Task: estimate the DFT-r2SCAN result for Pt on a lattice site next to the Na interstitial (Pt_{Si}–Naᵢ) in diamond cubic Si in No. 227 (most stable configuration of each charge state) (remark: the spin is unsure).
Answer: lowest eigenvalue of the elastic dipole tensor in charge state 0 (positive for lattice expansion) 1.3 eV, median of the three elastic dipole tensor eigenvalues for the defect with charge 0 (positive when the crystal tends to expand) 8.1 eV and P1 in the 0 charge state (elastic dipole principal values ordered P1 ≥ P2 ≥ P3, positive for dilatation of the crystal) 14.3 eV

Task: estimate the DFT-r2SCAN result for an O atom (neighbours Ga at 1.85 Å (which has 4 O), Ga at 1.88 Å (3 O), In at 2.37 Å (6 O), In at 2.62 Å (6 O); 3.55 Å from the defect) at an O vacancy holding one H (charge 0; as H on metal; the missing O was bonded to 3 Ga; nearest metals Ga at 1.7 Å, Ga at 1.9 Å, Ga at 2.2 Å, Ga at 3.0 Å and Zn at 3.4 Å) in amorphous InGaZnO₄ quenched at 3 K/ps (remark: not checked against measurements; a learned potential made the glass; this form is never the stable one in HSE06).
Answer: ¹⁷O isotropic hfcc -48.8 MHz, ¹⁷O hyperfine principal value (smallest in magnitude) -37.0 MHz, ¹⁷O hyperfine tensor eigenvalue of second-largest magnitude -37.3 MHz and principal ¹⁷O hyperfine coupling constant of largest magnitude -72.2 MHz

Task: estimate the r2SCAN on HSE06 geometries result for N on O's site next to Zr on Hf's site in HfO2 in Pca21 (charge 0, spin 1/2, on the O site with 3 Hf at a mean 2.10 Å, about C1 symmetry, nucleus: O with 4 Hf at 2.13 to 2.24 Å, 2.78 Å from the atom with the most spin) (remark: the electron may be partly the host's own).
Answer: ¹⁷O quadrupolar coupling constant CQ -1.58 MHz and local spin population from Voronoi analysis 0.026 electrons

Q: What does r2SCAN+rVV10 give for a single Ge adatom on Ru(0001), with a full layer of H in fcc hollows?
A: The nearest Ru neighbor distance at the minimum-energy binding site is 2.50 angstrom, the height above the topmost atom of the clean surface at the most stable adsorption site is 1.01 angstrom, the Bader charge q in the most favorable site is 0.35 e and the size of the adatom's Hirshfeld spin moment at its lowest-energy binding site is 0.00 μ_B.

Q: What does HSE06 on r2SCAN geometries give for an O atom (neighbours Ga at 1.84 Å (which has 5 O), Ga at 1.90 Å (3 O), Ga at 2.04 Å (5 O); 3.22 Å from the defect) at an O vacancy holding one H (charge 0; as H on metal; the missing O was bonded to 3 Ga; nearest metals Ga at 1.9 Å, Ga at 2.1 Å, Ga at 2.3 Å, Ga at 3.1 Å and Ga at 3.1 Å) in glassy Ga₂O₃ (remark: a learned potential made the glass; this form is never the stable one in HSE06)?
A: The s-projected atomic spin population (PAW sphere) is 0.016 electrons and the atomic p spin population (PAW sphere) is 0.063 electrons.

Task: estimate the HSE06 on r2SCAN geometries result for an O atom (of a hydroxyl; neighbours Ga at 1.91 Å (which has 4 O), In at 2.29 Å (6 O), In at 2.33 Å (6 O); H at 0.991 Å; 0.99 Å from the defect) at interstitial H (charge +1; as a hydroxyl; nearest metals Ga at 2.4 Å, Ga at 2.5 Å, In at 2.5 Å, Ga at 2.6 Å and In at 2.8 Å) in amorphous In-Ga oxide (In:Ga = 1:2) (remark: such values missed their lab check; a learned potential made the glass).
Answer: ¹⁷O NMR quadrupolar coupling parameter C_Q -5.01 MHz and η (EFG) 0.18

Q: What does r2SCAN molecular dynamics give for one impact of a neutral 5 eV H atom on rearranged amorphous Si₃N₄ with F and NH (normal incidence aimed 1.77 Å from H and 1.30 Å from N, the first 0.7 Å above the top and the second at the top, slab at 0 K) (remark: not checked against measurements; one trajectory, not a mean; a learned potential made the glass)?
A: The angle of reflection θr of H relative to the normal is 46 ° and the total scattering angle of reflected H with respect to the incident beam direction is 134 °.

Q: What does DFT-HSE06 give for Y on Zr's site next to interstitial H in monoclinic ZrO2 in P21/c (charge +1, spin 1/2, about C1 symmetry, nucleus: O with 3 Zr at 2.14 to 2.17 Å and 1 O at 2.31 Å, 2.31 Å from the atom with the most spin) (remark: a lower, rearranged state exists)?
A: The PAW-sphere p spin population of the atom is 0.368 electrons.

Q: What does r2SCAN+rVV10 + harmonic transition-state theory on rescaled rev-vdW-DF2 geometries and vibrations give for inward diffusion of H at the Si-terminated ZrSi2(021) surface (axes c < a < b, 1.6 H atoms/nm², from its most stable site up to 2.58 Å deep to that 2.58 to 5.16 Å deep, no tunneling) (remark: not checked against measurements)?
A: The rate constant at 200 °C expressed as log₁₀(k/s⁻¹) is 7.5, the rate constant at 300 °C expressed as log₁₀(k/s⁻¹) is 8.5 and the rate constant at 400 °C expressed as log₁₀(k/s⁻¹) is 9.2.

Task: estimate the DFT-r2SCAN result for Pd diffusing interstitially in MoC in No. 187.
Answer: QTAIM charge of Pd in the ground-state configuration -0.42 e, μ(Pd) in the lowest-energy state 0 μ_B, defect relaxation volume in the ground state 18.9 Å3, closest Pd-C contact in the lowest-energy structure 2.01 angstrom and closest Pd-Mo contact in the lowest-energy structure 2.34 angstrom

Task: estimate the r2SCAN+rVV10 result for an isolated slab of 4 cation layers cleaved from bulk rutile TiO₂ (P42/mnm) along the (110) plane (2×1 cell of 38 Å² with 1 (O → 2 Cl) exchanges per face) (remark: not checked against measurements).
Answer: effective co-ordination number of cation layer 1, counting inwards from each face and averaging the two 5.3 and effective co-ordination number of cation layer 2, counting inwards from each face and averaging the two 5.8

Q: What does r2SCAN+rVV10 give for the band of the torsion of OH bonded to Zn (one mode per cell) at the reacting site after the step O-H* + HfCl4 → O-HfCl3* + HCl on hydroxylated (0001)-oriented wurtzite ZnO surface with 5.6 × 10¹⁴ bridging OH/cm² (slab model with a cell area of 1.1 nm²) (remark: such values missed their lab check in r2SCAN+rVV10; the slab has an unscreened polarization field; the product may have lower forms; less sure, as it couples to atoms that were held)?
A: The band position (harmonic approximation) is 347 cm-1.

Task: estimate the ωB97M-V//ωB97X-D3(BJ) result for Rh(acac) + H₂S → RhH(acac)(SH) (oxidative addition, gas phase) (acac: acetylacetonate) (remark: this method missed its lab check on activation energies; a ground state's spin is unsure).
Answer: relative enthalpy ΔH of the singlet TS in step 2 of 2 at 298 K (separated reactants as zero) -96.7 kJ mol⁻¹

Task: estimate the rev-vdW-DF2 result for the band of the O-H stretch of hydrogen-bonded OH2 bonded to Mg (one mode per cell) at the reacting site before the step Mg-O-H* + HfCl4 → Mg-O-HfCl3* + HCl (earlier: MgCp2 binds at O-H and loses Cp as CpH, then H2O replaces the grafted group's Cp with OH, releasing CpH) on α-cristobalite SiO₂(101) with a single-silanol density of 4.9 nm⁻² (slab model with a cell area of 1.6 nm²) (remark: other bonds also changed, which the equation doesn't show).
Answer: d_avg of the bonds involved in the stretching mode 1.004 angstrom

Q: What does DFT-r2SCAN give for C on Si's site near the interface of SiO2 on the polar faces of 4H-SiC (5.2 Å into the amorphous SiO2 from interface 2, the C face, (000-1), of 4H-SiC against SiO2, at a site bonded to 4 O, Fermi level at the VBM of 4H-SiC, against graphite and Si) (remark: one site in one model; not checked against measurements)?
A: The E^f (q = +1) is 8.32 eV, the E^f (q = 0) is 7.80 eV and the E^f (q = -1) is 12.40 eV.

Q: What does RPBE give for Cl grain boundary diffusion along the Σ9 (221)[11̄0] symmetric tilt boundary in fcc Ir (remark: the same calculation in r2SCAN missed its lab check)?
A: The activation energy for diffusion along [11̄0] (including any defect formation energy) is 2.15 eV, the activation energy for diffusion along [114̄] (including any defect formation energy) is 2.55 eV, the minimum activation energy over directions, referenced to bulk diffusion is -0.83 eV and the difference between grain-boundary and bulk activation energies plus segregation energy (lowest-barrier direction) is -2.43 eV.

Task: estimate the HSE06 on r2SCAN geometries result for a Zn atom (with a share of the trapped electrons; neighbours O at 1.97, 2.12 and 2.18 Å; nearest metal Zn at 2.46 Å; 1.78 Å from the defect) at an O vacancy holding one H (charge -1; as H on metal; the missing O was bonded to 4 Zn; nearest metals Zn at 1.6 Å, Zn at 1.8 Å, Zn at 2.1 Å, Zn at 2.3 Å and Zn at 3.1 Å) in non-crystalline Ga-Zn oxide of metal composition Ga:Zn = 1:5 (remark: such values missed their lab check; a learned potential made the glass; it may ionize in a larger cell; metals trap two of the electrons, and in HSE06 such forms are almost never as stable as charge +1).
Answer: ⁶⁷Zn C_Q -30.5 MHz and η (EFG) 0.41

Task: estimate the ωB97M-V/C-PCM//B3LYP-D4 result for the reaction of OH⁻ with Si(CF₃)(OH)₂-OSiH₃ in water that breaks the Si-O bond (cluster model of a low-k film or silane monolayer) (extra explicit waters: 3, etchant: 1 M, mechanism: associative) (remark: this method missed its lab check).
Answer: ΔG of the reactant complex vs. separated reactants (25 °C) -40.4 kJ mol⁻¹, free energy of TS1 with respect to the isolated reactants at 25 °C (Si–O formation with 2 H transfers) 0.8 kJ mol⁻¹, ΔG of the adduct intermediate with respect to the separate reactants at 25 °C -51.2 kJ mol⁻¹, G(TS2) − G(separated reactants) for the Si–O bond-breaking step at 25 °C -7.9 kJ mol⁻¹ and relative free energy of the product complex (PC) at 25 °C, with the sum of the isolated reactants set to zero -32.7 kJ mol⁻¹

Q: What does PW6B95-D3(BJ)//ωB97X-D3(BJ) give for the protolytic elimination of CH₄ from SiH(CH₃)₂(NH₂) + NH₃ to form SiH(CH₃)(NH₂)₂ in the gas phase (remark: the same calculation in ωB97M-V missed its lab check on activation energies)?
A: The activation enthalpy at 298 K relative to the separated reactants on the singlet surface is 180.3 kJ mol⁻¹.

Task: estimate the DFT-r2SCAN result for W substituting for Cu at the Σ5 (310)[001] symmetric tilt grain boundary in θ-CuAl2 (2.2 solute atoms per nm²) (remark: may include another fault beside the boundary; the solute changed the boundary's structure).
Answer: nearest-neighbour W–Al spacing (minimum) 2.49 angstrom, nearest-neighbour W–Cu spacing (minimum) 2.93 angstrom and additional expansion perpendicular to the boundary plane vs. the clean boundary -0.02 angstrom

Q: What does DFT-HSE06 give for I adatom on free-standing monolayer 2H-MoTe₂ (remark: such sites, shapes and spins missed their lab check)?
A: The elevation of the iodine atom above the sheet's outer plane of atoms with charge 0 is 2.95 angstrom, the q_Bader(I), charge state 0 is -0.32 e, the spin magnetic moment per supercell, charge state -1 is 0.0 μ_B, the shortest I–Te interatomic distance at charge -1 is 3.60 angstrom, the elevation of the iodine atom above the sheet's outer plane of atoms with charge -1 is 2.98 angstrom and the q_Bader(I), charge state -1 is -0.68 e.

Task: estimate the DFT (LDA) result for antipolar orthorhombic (Pbca) HfO2 with Gd on 6.25% of the cation sites and compensating vacancies on 1.56% of the O sites (clamped to the polar phase's (001) plane at -1% biaxial strain, in its own lowest orientation, one quasi-random Hf30Gd2O63 cell) (remark: not checked against measurements).
Answer: energy relative to the polar o-phase (Pca2_1) film -14.4 meV per formula unit

Q: What does HSE06 (partly with r2SCAN force constants) + T-matrix and Boltzmann transport give for the Ta interstitial (Taᵢ) in 4H-SiC (4H polytype, +3 charge state, defect concentration 1×10²⁰ cm⁻³, free-carrier scattering neglected) (remark: the same calculation in r2SCAN missed its lab check on dopants that give free carriers; the defect's scattering is probably a little low; from a small supercell, whose images affect the defect strongly)?
A: The average phonon-defect scattering rate at 2 THz is 5.4 ns⁻¹, the average phonon-defect scattering rate at 3 THz is 99 ns⁻¹, the average phonon-defect scattering rate at 4 THz is 390 ns⁻¹, the average phonon-defect scattering rate at 6 THz is 180 ns⁻¹, the average phonon-defect scattering rate at 8 THz is 190 ns⁻¹ and the average phonon-defect scattering rate at 12 THz is 210 ns⁻¹.

Q: What does optB88-vdW//rev-vdW-DF2 give for AlH(CH₃)Cl* dissociation to Al(CH₃)Cl* + H* on the RuAl(110) surface exposing both Al and Ru (remark: this method puts whole depositions too far uphill)?
A: The ΔE of reaction with adsorbates at infinite separation is 0.05 eV.

Q: What does DFT-HSE06 give for a Cd substitutional on Ga next to a Mg substitutional on Ga (Cd_{Ga}–Mg_{Ga}) in zinc-blende GaP in No. 216 (charge -1, spin 1/2, about Cs symmetry, nucleus: P with 4 Ga at 2.36 to 2.37 Å, 7.72 Å from the atom with the most spin) (remark: the isotropic part lacks core polarization)?
A: The smallest-magnitude principal value of the ³¹P hyperfine tensor is 2.91 MHz, the ³¹P A-tensor principal component of second-largest magnitude is 3.48 MHz and the largest-magnitude principal value of the ³¹P hyperfine tensor is 42.3 MHz.

Task: estimate the r2SCAN+rVV10 result for the etch step (*Si)SiH3 → *SiH + SiH2(g) (SiH2 leaving; once the site has reacted with 2 H2) on H-terminated Si₀.₅Ge₀.₅(100)-(2×1) with one H per dimer atom (Si centre, initial d(Si–H) = 1.48, 1.48, 1.49 Å, d(Si–Si) = 2.35 Å, breaking the bonds initially 1.48 and 2.35 Å long, 1.22 nm² cell) (remark: its k-points omit Γ, so the gap may be too wide; one random arrangement of the alloy; the saddle covers only part of the step).
Answer: calculated energy gap Eg of the thin slab with its surface states at the transition state 1.82 eV

Task: estimate the PW6B95-D3(BJ)//ωB97X-D3(BJ) result for the post-reaction complex of the ligand exchange SiCl₂(CH₂CH₃)₂ + Zn(C₂H₅)₂ → SiCl(CH₂CH₃)₃ + Zn(C₂H₅)Cl in the gas phase (singlet state) (remark: not checked against measurements).
Answer: H_rel (298 K, separated reactants as zero) -97.5 kJ mol⁻¹

Q: What does DFT-HSE06 give for an O atom (bonded to 1 Si at 1.61 Å, 1 Hf at 2.17 Å and 1 Zr at 2.35 Å; 4.1 Å from the defect's centre; 0.1 Å into the amorphous SiO2 from the interface) at an O vacancy (charge +2; 3.0 Å into the orthorhombic Hf0.5Zr0.5O2 from the interface) in a stack of o-Hf₀.₅Zr₀.₅O₂(100)/a-SiO₂ heterostructure (remark: one small model of the interface; the alloy is an ordered stand-in)?
A: The q_O (IAO, ground state) is -0.87 e.

Q: What does transition-state theory on r2SCAN+rVV10 give for the reaction Si-O + H2O → Si-OH + H-O of one molecule with one Si-O bond in amorphous TiSi2O6 (at one 1.61 Å bond picked as typical, with the attacked Si bonded to 4 O, and the leaving O to 2 Si at an angle of 134° to the bond) (remark: not checked against measurements; a learned potential made the glass; other bonds change too; may be several orders of magnitude too high; the search is unsure in glasses with a metal; rough, as the saddle's unstable mode wasn't resolved; the attacked bond doesn't fully break; counted from a lower form of the glass; no tunnelling or back reaction)?
A: The log10 of the reaction rate per bond in s⁻¹ at 25 °C, in equilibrium with the gas at 1 bar is -22.9.

Q: What does DFT-HSE06 give for B on Ga's site next to Li on Ga's site in wurtzite GaN in P63mc (charge -1, spin 1/2, about C1 symmetry, nucleus: Ga with 4 N at 1.94 to 2.00 Å, 3.27 Å from the atom with the most spin)?
A: The local spin population from Voronoi analysis is -0.002 electrons, the s-projected spin magnetization within the atom's PAW sphere is -0.001 electrons and the PAW-sphere p spin population of the atom is -0.001 electrons.

Q: What does rev-vdW-DF2//r2SCAN+rVV10 give for MoO₂Cl₂ adsorbate on an InP(100)-(2×2) slab ending in P dimers that each hold one H atom (associative (non-dissociative) adsorption at 0.72 nm⁻²) (remark: not checked against measurements)?
A: The adsorption energy E_ads (negative = exothermic) is -0.99 eV.

Q: What does ωB97M-V/C-PCM//B3LYP-D4 give for the aqueous Ge–Si oxidation reaction between H₂SO₅ and the Ge(OH)₃–SiH₃ molecular cluster model of SiGe (stepwise oxidation by 1 molar preassociated etchant with 3 added explicit waters) (remark: this method missed its lab check; ωB97M-V's barriers for Ge and SiGe are far above those from measured etch rates)?
A: The Gibbs free energy of activation ΔG‡ at 25 °C for the greatest climb from the reactants or any previously reached minimum is 74.4 kJ mol⁻¹ and the decadic logarithm of the Eyring–Polanyi rate per bond in s⁻¹ at 25 °C with the pre-formed etchant complex at 1 mol dm⁻³ is -0.2.